First-principles data

Formula, Symmetry, Case, Theory, Result
Hf4GeC2Bi, P-6m2, "(11-20) surface, 5.0 Å film", DFT-PBEsol, work function Φ 3.73 eV
ordered Rb₂AgP₀.₅As₀.₅, Amm2, -, DFT-PBEsol, mh* (harmonic average over directions) 1.540 m0